Simulation summary

formula & symmetry & case & theory & remark & principal value of A(⁶⁹Ga) closest to zero [MHz] & ⁶⁹Ga principal hyperfine coupling constant (second largest in magnitude) [MHz] & gallium-69 hyperfine parameter along the principal axis of strongest coupling [MHz] \\
\hline
indium gallium zinc oxide & P2/m & vacancy on the zinc sublattice, Ga and Zn ordered in rows, charge -1, spin 1/2, about Cs symmetry, nucleus: Ga with 5 O at 1.85 to 2.18 Å, 4.46 Å from the atom with the most spin, mean of 2 alike & HSE06 & this charge is never the stable one; the isotropic part lacks core polarization & -5.68 & -6.76 & -6.97 \\
gallium mononitride & - & gallium–nitrogen divacancy, charge +1, spin 1/2, about C1 symmetry, nucleus: Ga with 4 N at 1.94 to 1.95 Å, 3.5 Å from the atom with the most spin & HSE06 & the isotropic part lacks core polarization & -6.29 & -7.48 & -7.81 \\
monoclinic gallium sesquioxide & - & tungsten-for-gallium substitution, charge +2, spin 1/2, on the Ga site with 6 O at a mean 2.00 Å, about Cs symmetry, nucleus: Ga with 4 O at 1.82 to 1.91 Å, 3.51 Å from the atom with the most spin, mean of 2 alike & HSE06 & the isotropic part lacks core polarization & 13.6 & 13.7 & 16.5 \\
zinc-blende GaAs & F-43m & vacancy of As, charge +2, spin 1/2, about C3v symmetry, nucleus: Ga with 3 As at 2.40 Å, 4.5 Å from the atom with the most spin & HSE06 & this charge is never the stable one; the isotropic part lacks core polarization & 4.25 & 4.25 & 49.3 \\